Calculated properties

rutile (TiO2), Au replacing Ti, spin state with total moment 1 μB for defect charge -2 and 0 μB for defect charge -3, metastable form of the defect at charge -2 / DD-r2SCAN (remark: depends on the cell's size; the host also self-traps holes; a lower state was found; such barriers missed their lab check, and real ones can be far lower) / Marcus capture barrier (hole capture at charge -3): 1.32 eV
RuO4 adsorbed on bare CoSi2(111), ending in a Si-Co-Si trilayer, coverage 0.91 per nm², reacted: split into RuO3 (on Co and Si) and O (on Co and Si), 1 Ru-O bond opened / rev-vdW-DF2 (remark: not checked against measurements; other products may be lower) / reactive adsorption energy from the gas (negative if exothermic): -7.21 eV
gaseous RuS3, name: ruthenium trisulfide / binary-encounter-Bethe (BEB) theory on Hartree-Fock orbitals with an ωB97M-V threshold (remark: not checked against measurements) / total electron-impact ionization cross section at 10 eV: 0.0688 Å²
Si(100)-(2×1)-H phase with all dimers doubly occupied as H–Si–Si–H, band of the Si-H stretch of SiH bonded to three Si (5 modes per cell) at the reacting site before the step Si-H* + MoOCl4 → Si-MoOCl3* + HCl, in-plane cell area of 1.2 nm² / GGA-PBEsol / harmonic wavenumber (intensity-weighted mean): 2097 cm-1
trisilylamine adsorbed on β-Si3N4(0001) with 6.0 OH and 6.0 NH per nm², molecularly adsorbed at 0.67 per nm² / r2SCAN+rVV10 (remark: the surface is metastable, as it has a lower form) / deformation energy of the surface: 0.01 eV / deformation energy of the adsorbate: 0.08 eV / interaction energy of the deformed adsorbate and surface: -0.65 eV / nonlocal dispersion term of the adsorption energy: -0.38 eV
Ga-Zn-O in the amorphous phase (Ga:Zn at. ratio 1:2), Zn atom (neighbours O at 1.94, 2.02 and 2.04 Å; nearest metal Zn at 2.61 Å; 2.03 Å from the defect) with the most spin in its sphere at an O vacancy holding one H (charge 0; as H on metal; the missing O was bonded to 1 Ga and 3 Zn; nearest metals Ga at 2.0 Å, Zn at 2.0 Å, Zn at 2.3 Å, Zn at 2.4 Å and Ga at 3.6 Å) / HSE06 on r2SCAN geometries (remark: a learned potential made the glass; this form is never the stable one in HSE06) / net s spin on the atom (in its PAW sphere): 0.089 electrons / net p spin on the atom (in its PAW sphere): 0.074 electrons / net d spin on the atom (in its PAW sphere): 0.002 electrons
single phosphorus adatom on a bare TaC(100) surface / r2SCAN+rVV10 (remark: this method missed its lab check on barriers) / hopping diffusion barrier in the easiest direction: 0.962 eV
In-Ga-Zn oxide (amorphous, 2:1:3 metal atomic ratio), H atom (neighbours Ga at 1.65 Å (which has 4 O), In at 1.93 Å (5 O); nearest O at 2.41 and 2.42 Å) at interstitial H (charge -1; as H on metal; nearest metals Ga at 1.6 Å, In at 1.9 Å, Zn at 2.7 Å, Zn at 3.0 Å and Ga at 3.2 Å) / HSE06 on r2SCAN geometries (remark: such values missed their lab check, which had only other elements; a learned potential made the glass; usually not the lowest form at this charge) / quadrupole coupling C_Q of ²H: 0.076 MHz / field-gradient asymmetry η: 0.21